a mean-field microkinetic model on r2SCAN+rVV10//rev-vdW-DF2 (worse than guessing on published processes) gives thermal ALD of RuAl on Al-terminated RuAl(100) from Ru(acac)3, then Al(CH3CH(CH2)CH3)3 (doses: 10 Pa for 2 s then 100 Pa for 10 s, with 5 s purges, acac: acetylacetonate) (remark: this model missed its lab check; the model has no sink for the precursor's carbon, so any that stays limits growth; saturation is unsure, as dense layers rebuild the surface; the cycles deposit an excess of the co-reactant's metal, off the film's composition; the co-reactant alone keeps depositing its own metal) a net Al growth per cycle (300 °C) of 110000 atoms/nm² and a net Ru growth per cycle (300 °C) of 2.0 atoms/nm².